Computed values

At the r²SCAN+rVV10 level, the (210) face of Au$_{2}$MgPb$_{4}$Pt$_{4}$SnZr$_{4}$ in I$\bar{4}$ shows an E$_{surf}$ of 1.42 J m⁻².

According to DFT-r2SCAN, Au$_{2}$Hf in I4/mmm has a volume of 18.4 Å³ per atom.